Relaxed structures from a DFT study of a Si vacancy near the interface of Si2N2O on Si(001)

They can include metastable forms and reference structures, such as a clean host or a free molecule. Learned potentials proposed many of the starting structures, and made any amorphous part.

A periodic cell (H16N100O50Si321, charge -2), relaxed in HSE06:
487
Lattice="11.5491 11.5491 0 -11.5491 11.5491 0 -0.0578 0.2343 28.0609" pbc="T T T"
O -4.23 7.504 0.089
O 7.342 7.603 0.143
N 11.295 11.651 0.138
N -0.213 11.791 0.184
O -5.634 14.512 0.397
N 3.523 14.905 0.359
Si -10.104 11.48 0.497
Si -4.999 11.496 0.697
Si 6.542 11.509 0.705
N -9.264 12.979 0.675
Si -1.986 3.955 0.757
Si 2.657 4.531 0.816
Si -5.693 7.668 0.843
Si -2.048 15.486 0.843
Si 5.876 7.603 0.948
Si 1.334 7.809 0.909
Si 1.393 11.9 0.91
Si 5.117 15.27 0.948
Si 1.352 19.284 0.913
Si -1.082 7.856 1.014
Si 9.703 11.646 0.973
Si -1.84 11.676 0.997
Si -1.077 19.368 1.035
Si 2.093 15.58 1.145
Si -5.613 13.569 1.794
Si 2.144 2.572 1.966
Si 1.911 9.841 2.026
Si -1.897 5.916 2.11
Si -9.64 9.745 2.054
Si -5.576 9.662 2.107
Si 5.962 9.665 2.109
Si 5.872 13.401 2.127
Si -5.82 17.161 2.134
Si -1.913 2.088 2.219
Si 5.588 17.301 2.186
Si -1.934 17.47 2.167
Si 1.909 6.064 2.342
Si -1.782 9.717 2.278
Si -1.95 13.629 2.3
Si -1.79 21.252 2.277
Si 1.719 13.655 2.423
Si 1.932 17.53 2.376
Si -7.533 13.727 3.316
Si 0.157 2.131 3.378
Si -3.888 5.871 3.439
Si -7.621 9.822 3.362
Si 3.913 9.805 3.383
Si 3.858 13.511 3.495
Si -3.923 13.677 3.489
Si -3.922 17.529 3.495
Si -0.036 5.851 3.604
Si 3.917 6.028 3.571
Si -3.756 9.67 3.578
Si 7.789 9.668 3.588
Si 0.119 9.782 3.618
Si 7.722 13.596 3.573
Si -0.054 17.369 3.624
Si 0.113 21.337 3.614
Si 3.842 17.533 3.692
Si -0.123 13.627 3.773
Si -7.631 11.775 4.725
Si 0.092 0.229 4.849
Si 3.925 4.026 4.82
Si -3.854 11.693 4.837
Si 0.04 3.925 4.907
Si -3.825 3.988 4.881
Si -3.838 7.754 4.916
Si 0.014 7.812 4.934
Si 3.903 7.926 4.889
Si -7.659 7.963 4.907
Si 3.861 11.639 4.887
Si 7.751 11.647 4.894
Si 3.871 15.481 4.868
Si -3.834 15.593 4.863
Si 0.022 19.366 4.93
Si 0.004 11.655 5.019
Si -3.803 19.345 4.981
Si -0.035 15.54 5.069
Si -1.899 3.947 6.245
Si 2.001 3.947 6.201
Si -9.531 11.724 6.185
Si -5.773 11.688 6.198
Si 5.803 11.66 6.244
Si 9.694 11.693 6.232
Si 5.791 15.527 6.237
Si -5.75 15.564 6.231
Si -1.916 7.803 6.297
Si 1.97 7.832 6.261
Si -5.755 7.852 6.29
Si 5.795 7.865 6.301
Si -1.966 11.663 6.287
Si 1.963 11.66 6.303
Si -1.986 15.538 6.328
Si 1.97 15.489 6.277
Si -1.886 19.381 6.33
Si 1.961 19.392 6.272
Si -1.917 2.044 7.624
Si 1.971 2.059 7.599
Si -5.78 5.883 7.623
Si -1.899 5.853 7.631
Si 1.973 5.86 7.577
Si 5.776 5.9 7.634
Si -9.593 9.798 7.591
Si -5.762 9.795 7.624
Si 9.665 9.786 7.646
Si -5.761 13.622 7.577
Si 5.793 13.601 7.601
Si 1.973 17.426 7.61
Si -1.962 9.742 7.658
Si 1.934 9.735 7.654
Si 5.797 9.778 7.661
Si -1.944 13.593 7.651
Si 1.951 13.587 7.653
Si -1.927 17.443 7.686
Si 0.029 2.044 8.958
Si 0.05 5.833 8.956
Si -3.845 5.854 8.984
Si 3.851 5.851 8.992
Si -0.002 9.737 8.997
Si -7.688 9.772 8.988
Si -3.874 9.771 9.03
Si 3.862 9.759 9.017
Si 7.72 9.785 9.014
Si -7.672 13.616 8.967
Si -3.872 13.593 8.995
Si 0.002 13.586 8.987
Si 3.878 13.608 8.989
Si 7.703 13.591 8.984
Si -3.865 17.43 9.024
Si 0.041 17.39 8.977
Si 3.858 17.405 9.006
Si 0.048 21.318 8.99
Si -7.698 7.804 10.307
Si -3.871 7.793 10.318
Si 0.024 7.758 10.295
Si 3.848 7.786 10.313
Si 7.687 7.823 10.334
Si -7.687 11.72 10.348
Si 0.042 19.33 10.29
Si 0.022 0.149 10.35
Si -3.857 3.933 10.391
Si 0.024 3.932 10.376
Si -3.871 11.706 10.396
Si 0.001 11.676 10.355
Si 3.859 11.711 10.365
Si 7.693 11.708 10.391
Si -7.71 15.489 10.4
Si -3.866 15.487 10.401
Si 0.016 15.483 10.391
Si 3.84 15.488 10.41
Si -1.914 7.754 11.616
Si -1.899 19.316 11.616
Si -1.91 3.916 11.746
Si -5.798 7.753 11.677
Si 1.935 7.787 11.674
Si 5.748 7.761 11.679
Si -9.608 11.748 11.716
Si -1.918 11.679 11.719
Si 1.93 11.735 11.718
Si 9.645 11.685 11.711
Si 1.942 19.343 11.675
Si 1.916 3.925 11.803
Si -5.803 11.705 11.762
Si 5.754 11.703 11.761
Si -5.797 15.457 11.779
Si -1.919 15.465 11.755
Si 1.913 15.471 11.808
Si 5.76 15.455 11.777
Si -1.907 9.675 12.939
Si -9.629 9.77 12.945
Si 1.919 9.759 12.95
Si -1.907 21.232 12.938
Si -1.958 5.882 13.045
Si -5.832 9.696 12.971
Si 5.703 9.698 12.975
Si -1.955 17.437 13.041
Si 1.934 5.898 13.102
Si -5.786 17.398 13.093
Si 1.934 17.45 13.099
Si 5.762 17.393 13.095
Si -1.877 2.004 13.169
Si -5.817 13.583 13.247
Si -1.881 13.55 13.175
Si 5.736 13.58 13.245
Si -9.643 13.572 13.259
Si 1.899 13.562 13.257
Si 7.673 9.548 14.187
Si -3.865 9.556 14.197
Si -7.76 9.705 14.325
Si 3.783 9.702 14.341
Si 0.014 9.836 14.28
Si 0.011 21.39 14.277
Si -0.043 6.01 14.383
Si -3.862 17.344 14.45
Si -0.044 17.553 14.381
Si -3.863 5.789 14.456
Si 3.866 5.82 14.495
Si -3.809 13.502 14.521
Si 7.744 13.497 14.517
Si 3.862 17.366 14.491
Si -0.022 2.054 14.686
Si -7.746 13.545 14.706
Si 3.798 13.534 14.699
Si -0.023 13.594 14.69
Si -3.885 11.375 15.59
Si 7.645 11.364 15.578
Si -3.941 7.76 15.725
Si 3.777 7.807 15.731
Si 7.593 7.759 15.724
Si -0.014 8.01 15.675
Si 3.773 19.362 15.714
Si -0.029 19.556 15.663
Si 0.005 4.206 15.845
Si 0.002 15.744 15.844
Si -3.74 3.896 15.895
Si -7.75 11.439 15.904
Si 3.79 11.437 15.919
Si -3.741 15.456 15.892
Si -0.115 23.051 15.943
Si -0.102 11.494 15.953
Si 3.819 4.018 16.074
Si 3.803 15.557 16.06
Si -1.991 8.23 16.916
Si -5.7 10.686 16.89
Si 5.838 10.671 16.892
Si -2.009 19.781 16.908
Si 1.855 7.861 17.104
Si -5.897 8.169 17.054
Si 5.65 8.153 17.082
Si 1.842 19.406 17.078
Si -2.183 11.123 17.168
Si 9.341 11.115 17.151
Si -5.652 15.222 17.24
Si 5.875 15.201 17.215
Si -1.822 4.432 17.307
Si 1.809 4.645 17.321
Si -9.726 11.092 17.256
Si 1.827 11.087 17.294
Si -1.828 15.984 17.298
Si 1.799 16.175 17.324
N 1.695 6.297 18.041
N 1.914 9.43 18.02
O -2.267 12.549 18.018
O 9.213 12.553 17.97
N 1.677 17.837 18.018
N 1.882 20.983 17.981
N -2.447 9.596 18.054
N 9.078 9.593 18.051
H -1.5 3.358 18.268
N -5.464 13.735 18.26
N 6.033 13.719 18.254
H -1.515 14.914 18.266
O -6.231 7.243 18.412
O 1.515 3.484 18.461
Si -1.773 6.587 18.467
O 5.329 7.24 18.457
O 1.516 15.02 18.481
Si -1.799 18.136 18.453
N -9.61 12.194 18.598
N 1.924 12.178 18.649
N 6.274 16.22 18.614
Si -5.392 12.037 18.725
Si 6.115 12.014 18.728
N -5.252 16.225 18.65
N -3.282 7.164 19.092
N -3.306 18.704 19.093
Si 1.73 2.194 19.408
Si 1.723 13.738 19.445
Si 5.478 17.507 19.416
Si 5.491 5.952 19.465
Si 8.287 8.848 19.486
Si -3.244 8.856 19.485
Si -2.71 12.995 19.5
Si 8.794 12.99 19.46
Si -4.918 14.789 19.519
Si 6.594 14.787 19.493
N -6.687 11.202 19.593
N 4.836 11.163 19.616
N -0.542 18.582 19.625
Si 1.128 6.53 19.704
N -0.519 7.025 19.65
Si 1.678 9.42 19.733
Si -8.232 11.873 19.7
Si 1.102 18.088 19.671
Si 1.656 20.98 19.69
Si 3.303 11.86 19.753
H -3.655 6.679 19.901
O -4.729 9.387 19.945
N -4.063 12.021 19.886
N 7.454 12.004 19.869
N 8.195 14.545 19.934
H -3.657 18.224 19.916
N 4.099 5.1 20.023
O 6.806 9.359 19.986
N -8.184 13.578 19.969
N 3.357 13.568 20.007
N -3.313 14.553 19.973
N 4.087 16.662 19.995
O 0.102 9.62 20.076
O 0.091 21.167 20.089
N 2.108 19.427 20.322
N 2.128 7.873 20.378
O 10.092 12.709 20.378
O -1.438 12.705 20.456
N -8.999 10.596 20.592
Si -0.7 8.368 20.741
N 2.536 10.594 20.667
Si -7.439 14.931 20.682
Si 4.093 14.947 20.68
Si -0.721 19.909 20.737
N 1.345 5.281 20.798
O -5.305 6.465 20.819
Si -6.042 10.012 20.758
Si 5.487 9.962 20.794
O 5.685 14.658 20.844
N 1.319 16.852 20.78
N 0.785 2.477 20.893
N -2.312 8.793 20.946
N 0.785 14.04 20.944
O -5.848 14.626 20.857
O -5.31 17.962 20.895
N -2.332 20.338 20.94
Si 2.977 17.012 21.237
Si 2.994 5.433 21.277
N -6.827 8.589 21.442
Si -0.744 2.072 21.516
N 4.747 8.528 21.529
Si -4.077 11.882 21.606
Si 7.445 11.86 21.585
Si -0.721 13.606 21.602
Si 8.391 14.791 21.648
O -1.55 3.493 21.709
Si -3.132 14.803 21.689
Si 1.333 3.852 21.798
O -1.522 15.031 21.795
Si 1.307 15.452 21.806
Si 3.068 19.662 21.791
N 3.051 3.834 21.9
Si 3.084 8.082 21.867
N 3.026 15.424 21.881
N -5.552 11.147 21.995
N 5.983 11.108 22.011
H -3.893 4.412 22.107
Si -5.651 7.438 22.107
H -3.866 15.984 22.12
Si 5.9 7.33 22.233
O -0.052 8.113 22.207
O -0.102 19.598 22.204
Si 2.404 10.733 22.346
Si -9.153 10.752 22.266
N 8.643 10.941 22.345
N -2.863 10.969 22.356
Si -2.863 9.284 22.491
Si 8.653 9.252 22.491
N -3.528 13.312 22.495
N 8 13.297 22.451
N 3.071 18.118 22.503
N 3.08 6.526 22.56
N -4.379 8.453 22.741
O -10.511 11.446 22.713
N 7.233 8.277 22.844
O -7.96 11.646 22.805
N -9.047 9.216 22.943
O 1.064 11.417 22.875
O 3.586 11.66 22.852
N 2.542 9.202 23.029
N -0.858 1.419 23.11
N -0.816 12.959 23.216
Si -6.436 11.839 23.271
Si 5.122 11.852 23.27
N 0.751 4.179 23.404
Si -2.43 12.261 23.419
Si 9.107 12.256 23.373
N 5.12 13.57 23.377
H 5.996 14.072 23.419
N -6.168 6.376 23.472
N -6.464 13.546 23.48
H -5.608 14.078 23.501
N 0.754 15.833 23.45
N 5.366 6.237 23.622
H -4.741 8.755 23.645
Si 0.729 1.068 23.79
Si -0.461 8.02 23.776
H 7.026 8.401 23.833
Si -0.544 19.54 23.767
O -3.592 6.039 23.887
N -1.805 9.116 23.919
Si 0.788 12.636 23.907
N -1.839 20.674 23.905
N -1.026 6.455 24.006
N -9.449 13.637 23.982
N 2.151 13.7 23.966
Si 3.767 17.516 23.992
N -1.199 17.991 24.001
Si 3.736 5.878 24.058
O -3.82 17.118 24.228
Si 3.828 14.151 24.303
Si -0.251 5.029 24.406
Si -7.803 14.065 24.39
N 3.463 15.864 24.437
N 3.407 4.232 24.528
Si -0.313 16.625 24.463
Si -5.018 5.978 24.626
Si 2.101 20.861 24.599
Si 2.153 9.279 24.698
Si 1.849 15.257 24.695
Si 1.775 3.664 24.778
H -9.931 10.633 24.843
N -6.092 11.302 24.841
N 0.82 19.678 24.821
Si -2.351 5.897 24.876
N 0.87 8.096 24.87
N 5.458 11.383 24.863
N -3.024 11.575 24.919
N 8.548 11.609 24.906
H 1.645 10.591 24.984
Si -5.218 17.374 24.977
Si -2.446 17.38 24.976
N -1.678 4.318 25.064
H -6.249 10.349 25.132
N -1.686 15.847 25.14
H 5.351 10.429 25.176
O 0.318 0.587 25.256
Si -2.331 10.042 25.285
Si 9.169 10.042 25.261
O 6.565 16.049 25.282
N 3.189 18.322 25.408
N 3.228 6.748 25.456
O 0.536 12.278 25.466
O -8.174 9.283 25.672
N 0.861 5.288 25.765
O -5.112 7.153 25.753
O 6.38 7.211 25.827
O 3.416 9.263 25.778
Si 1.54 6.861 25.891
N 0.655 17.045 25.872
Si 1.493 18.496 25.874
N -7.592 13.412 26.043
N 4.112 13.636 25.965
O -5.46 16.142 26.039
O -3.455 9.19 26.102
O 8.012 9.216 26.051
Si -6.176 12.455 26.116
Si 5.426 12.566 26.102
N -4.748 13.488 26.194
N 6.874 13.541 26.172
O -2.655 6.668 26.273
O -1.131 10.495 26.288
O -2.703 18.259 26.314
O -1.206 21.963 26.311
N 1.478 2.958 26.364
Si -3.332 12.521 26.392
Si 8.257 12.551 26.395
N -1.797 13.282 26.384
N 9.796 13.284 26.406
N 1.619 14.789 26.36
Si -1.722 3.425 26.518
Si 10.921 11.952 26.514
Si -3.852 7.717 26.607
Si -0.593 12.035 26.569
Si -1.86 14.963 26.573
Si 6.929 15.203 26.647
Si 3.508 19.516 26.628
Si 3.525 7.917 26.712
Si -3.893 19.318 26.655
O -9.501 11.631 27.027
Si -9.033 13.253 26.995
Si -4.84 14.997 27.09
Si 2.943 13.999 27.159
Si 0.942 4.29 27.348
Si 0.764 15.952 27.284
N -3.122 3.908 27.408
N 1.935 7.636 27.392
N 1.96 19.211 27.381
O -6.094 11.565 27.486
O 5.435 11.722 27.499
N -3.235 15.405 27.536
O 5.833 15.806 27.628
N -0.687 4.027 27.744
O -6.869 8.069 27.705
H -1.593 8.231 27.679
H -1.541 19.729 27.684
O 4.663 8.019 27.819
O 2.413 12.585 27.806
N -0.794 15.554 27.765
N -3.398 11.823 28.022
N 8.128 11.835 28.015
